Simulation summary

K2TlLi3I3Br3 in Cm by GGA-PBEsol → average bond length from Tl to its 6 closest atoms 3.329 Å, average bond length from K to its 6 closest atoms 3.321 Å